When the reaction AsH2C(CH3)3(g) → AsHC(CH3)3* + H* (dissociative adsorption; AsHC(CH3)3 goes to the In atom and H to the P atom) at two top atoms that face each other across a trough (bare In and bare P) on pristine (110) facet of InP (1.47 nm² surface cell) is calculated with HSE06-D3(BJ)//r2SCAN+rVV10 (remark: its k-points omit Γ, so the gap may be too wide), the calculated band gap of the thin slab before the reaction step (surface states included) is 2.37 eV, the slab HOMO energy vs. vacuum before reaction is -5.83 eV, the vacuum-referenced LUMO level of the slab prior to the reaction is -3.46 eV, the calculated transition-state bandgap of the thin slab with surface states included is 2.22 eV and the calculated band gap of the thin slab with adsorbed products (surface states included) is 2.14 eV.

When O on N's site with added H near the interface of Al2O3 on GaN(0001) (Ga-face GaN(0001)/Al2O3, interface no. 1, 0.9 Å on the GaN side) is calculated with HISS (remark: one site in one model; not checked against measurements), the energy of reaction for passivation, with the atomic chemical potential fixed by H2 molecules and EF at the centre of the GaN band gap (negative if energy is released) is 0.05 eV.

We ran DFT-r2SCAN on an additional H atom in a-Ti42C17N41 (one simulation cell, top saddle of the lowest-energy percolating diffusion path, with N at 1.30 Å, Ti at 1.83 Å and Ti at 2.10 Å, ZPE neglected) (remark: not checked against measurements; for H in metallic glasses such barriers are mostly above the measured ones; a learned potential made the glass) and found that its permeation activation energy (per atom, referenced to gas-phase H2) is 1.13 eV and its activation energy for diffusion is 1.54 eV.

When the second transition state in the aqueous cleavage of the Si-Si bond of SiH3-SiH3 (a cluster model of silicon) by HF2⁻ (1 further explicit water, etchant at 1 mol/L, associative path; at this point: Si-Si breaks and 2 H transfers) is calculated with ωB97M-V/SMD//B3LYP-D4, the Wiberg index of the scissile Si–Si bond to the leaving group is 0.06, the IAO charge on the central Si atom is 1.08 e and the IAO atomic charge on the departing Si atom is -0.01 e.

When CH3OH(ads) on Rh(211) with an initial EtCp coverage of 1.7 per nm² (1.78 nm² surface supercell) is calculated with rev-vdW-DF2 (remark: this method missed its lab check on clean surfaces; the clean surface's cell may differ in width), the E_ads − E_ads(clean surface), positive if weaker is 0.06 eV.

When gaseous BiH (name: bismuth monohydride) is calculated with binary-encounter-Bethe (BEB) theory on G0W0 levels//ωB97X-D3(BJ) (remark: this method missed its lab check), the σ_max (total electron-impact ionization) is 6.02 Å².

We ran HSE06 on r2SCAN geometries on an O atom (bonded to 2 Ga and 1 Zn; 3.74 Å from the defect) at interstitial H (charge -1; as a hydroxyl; nearest metals Ga at 2.2 Å, Zn at 2.5 Å, Ga at 2.5 Å, Ga at 2.7 Å and Ga at 3.1 Å) in amorphous Ga-Zn oxide (Ga:Zn = 5:1) (remark: such values missed their lab check; a learned potential made the glass; metals trap two of the electrons; includes a lasting rearrangement of the glass) and found that its ¹⁷O C_Q is -5.04 MHz.

We ran RPBE at r2SCAN's lattice on P at the N position complexed with a Ga interstitial (P_N–Ga_i) in GaN (charge +3, Cs symmetry, local vibrational mode: the 3rd highest of 3, in a phonon gap) (remark: its lab check passed, but had no case like this) and found that its harmonic vibrational frequency is 403 cm-1.

We ran DD-PBE0 on HSE06 geometries on Nb on Zr's site next to a vacancy of O in monoclinic ZrO2 in P21/c (charge 0, spin 1/2, on the O site with 4 Zr at a mean 2.21 Å, about C1 symmetry) and found that its total spin population on the Nb atoms is 0.78 electrons, its total spin population on the O atoms is 0.19 electrons and its total spin population on the Zr atoms is 0.04 electrons.

When La-P co-doped m-HfO2 (P21/c), 3.12 cat% La and 3.12 cat% P (fully relaxed, single Hf30LaPO64 SQS) is calculated with HSE06 on r2SCAN+rVV10 geometries (remark: not checked against measurements), the relative energy with respect to the ferroelectric Pca2_1 phase is -60.4 meV per formula unit.

We ran DFT-r2SCAN on GaAlAs2 (P-4m2) with Cd on 3.12% of the Ga sites (3.4×10²⁰ cm⁻³) (ordered alloy, periodic array of neutral dopants, at the undoped r2SCAN lattice, no spin-orbit coupling) (remark: the same calculation in HSE06 missed its lab check) and found that its calculated bandgap shift of the undoped host with the same number of holes and a uniform compensating background is 0.007 eV, its absorption-edge upshift ΔE (undoped host + jellium, same hole concentration p) is 0.173 eV, its conductivity effective mass of the undoped host with an equal hole concentration in jellium is 0.469 mₑ and its unscreened plasmon energy of the undoped host at matched hole density in a homogeneous neutralizing background is 1.00 eV.

We ran DFT-HSE06 on Lu at the Hf position complexed with Ti at the Hf position (Lu_Hf–Ti_Hf) in m-HfO2 (charge +1, spin 1, about C1 symmetry, nucleus: O with 2 Hf at 2.13 to 2.21 Å and 1 Lu at 2.30 Å, 5.09 Å from the atom with the most spin) and found that its smallest-magnitude principal value of the ¹⁷O hyperfine tensor is 36.5 MHz, its ¹⁷O principal hyperfine coupling constant (middle by magnitude) is 37.1 MHz, its principal component of A(¹⁷O) with the largest absolute value is -142 MHz and its core correction A1c to the ¹⁷O Fermi-contact hyperfine coupling is 50.7 MHz.

We ran DFT-HSE06 on the molecular O2 interstitial defect in amorphous GaZnO (Ga/Zn = 1/2) (void-adjacent site where it sits as triplet O2 in charge state 0, one O not bonded to any metal, the other bonded to Zn at 2.49 Å) (remark: a learned potential made the glass; not checked against measurements, and a related check on crystals missed; one site in one model) and found that its trap depth Ec − Et (0/2-) is 0.66 eV, its trap depth Ec − Et (0/1-) is 0.71 eV and its trap depth Ec − Et (1-/2-) is 0.61 eV.

We ran G0W0@ωB97X-D3(BJ)//ωB97X-D3(BJ) on gaseous NtBu (name: tert-butylnitrene) (remark: not checked against measurements) and found that its negative of the energy of occupied level 13 relative to vacuum, counted from the highest, degenerate levels grouped is 22.5 eV, its negative of the energy of occupied level 14 relative to vacuum, counted from the highest, degenerate levels grouped is 22.8 eV, its negative of the energy of occupied level 15 relative to vacuum, counted from the highest, degenerate levels grouped is 24.0 eV, its negative of the energy of occupied level 16 relative to vacuum, counted from the highest, degenerate levels grouped is 27.0 eV and its negative of the energy of occupied level 17 relative to vacuum, counted from the highest, degenerate levels grouped is 28.1 eV.

When transition state no. 3 for aqueous Si-O bond cleavage of the SiO2 cluster model Si(OSiH3)(OH)F-OSiH3 by HF2⁻ together with a NH4⁺ ion (3 further explicit waters, etchant at 1 mol/L, its parts already together, associative path; at this point: Si-O breaks) is calculated with B3LYP-D4/C-PCM, the Si–O distance to the leaving group is 2.252 Å and the imaginary frequency (absolute value) is 157 cm-1.

We ran r2SCAN on r2SCAN+rVV10 geometries on a C atom (in C5H4; bonded to 2 C, and to 2 W of the surface) of the adsorbed product of the step C5H5* → C5H4* + H* (earlier: Cp is adsorbed alone) on clean W(110) surface (surface concentration Γ = 0.88 nm⁻²) (remark: the product may have lower forms) and found that its net Bader charge of the carbon atom in the ground state is -0.34 e, its final-state Bader charge of C, including the core-hole charge is -1.18 e and its adsorbate's uptake of Bader electrons in response to core ionisation (overstates the charge transfer) is 0.86.

We ran rev-vdW-DF2 on the reaction Ru(C2H5)Cp(CO)2* → Ru(cyclo[CCHCHCHCH])(C2H5)(CO)2* + H* on Ru(10-15) precovered with 8.9 CO per nm² (1.69 nm² cell) (remark: this method missed its lab check on clean surfaces' barriers; the barrier may be far too high, as the path may not begin at the reactant's lowest pose) and found that its activation energy from the adsorbed reactant is 1.13 eV.

When O bound to the N vacancy in Nb2N in P-31m (the lowest of the inequivalent N sites, O coordinated by 6 Nb, vacancy formation included, O supplied by H2O releasing H2, removed N to the pure element) is calculated with DFT-r2SCAN (remark: not checked against measurements), the solution energy without ZPE correction is 1.74 eV and the dissolution energy including zero-point vibrational energy is 1.51 eV.

When the transition state of the gas-phase protolysis WO2ClF + HF → WO2F2 + HCl (singlet path) is calculated with ωB97X-D3(BJ), the imaginary frequency ν‡ (absolute value) is 565 cm-1 and the Hirshfeld fragment charge (first reactant) is 0.01 e.

We ran DFT-r2SCAN on interstitial B (B_i) in Ti5Si3 in P63/mcm (lowest-energy site, B coordinated by 6 Ti) (remark: rough, from a coarse k-mesh) and found that its V_rel is 3.2 Å3.

We ran DFT-HSE06 on an O vacancy with added 2 F near the interface of Al2O3 on 4H-SiC(0001) (0.8 Å into the amorphous Al2O3 from interface 1, the Si face, (0001), of 4H-SiC against Al2O3) (remark: one site in one model; a lower structure may be missing; includes a wider rearrangement of the stack; not checked against measurements) and found that its binding energy (positive if bound) relative to 2 separate atoms of interstitial F 2.8 Å into the amorphous Al2O3 (Fermi level at the VBM of 4H-SiC) is 2.77 eV.

We ran ωB97M-V/SMD//B3LYP-D4 on H3PO4-induced splitting of SiF3-OSiH3 (SiO2 model cluster) at its Si–O bond under aqueous conditions (4 additional explicit water molecules, 1 M etchant, associative pathway, not the lowest path found) (remark: this method missed its lab check) and found that its maximum Gibbs energy rise from the reactants or any minimum to a later transition state at 25 °C is 45.2 kJ/mol.

We ran PBEsol (partly with r2SCAN force constants) + T-matrix and Boltzmann transport on As on Al's site in wurtzite AlN in P63mc (charge -1, 1 unpaired electron, no free-carrier scattering, 1e20 defects/cm³) (remark: the same calculation in r2SCAN missed its lab check on dopants that give free carriers; the defect's scattering is probably a little low; leaves out scattering by the defect's spin or reorientation; from a small supercell, whose images affect the defect strongly) and found that its mean phonon-defect scattering rate at 2 THz (force-constant perturbation only) is 2.2 ns⁻¹, its mean phonon-defect scattering rate at 3 THz (force-constant perturbation only) is 24 ns⁻¹, its mean phonon-defect scattering rate at 4 THz (force-constant perturbation only) is 180 ns⁻¹, its mean phonon-defect scattering rate at 6 THz (force-constant perturbation only) is 160 ns⁻¹, its mean phonon-defect scattering rate at 8 THz (force-constant perturbation only) is 140 ns⁻¹ and its mean phonon-defect scattering rate at 12 THz (force-constant perturbation only) is 130 ns⁻¹.

When the reaction La-O + CH3OH → La-OCH3 + H-O of one molecule with one La-O bond in a-La2Si2O7 (one representative bond of length 2.74 Å between the attacked La (bound to 7 O) and the departing O (bound to 4 La, at 94°, 105° and 133° to the bond)) is calculated with r2SCAN+rVV10 (remark: not checked against measurements; a learned potential made the glass; other bonds change too; the search is unsure in glasses with a metal), the E(pre-reaction complex) − E(empty glass) − E(free molecule) is 1.42 eV.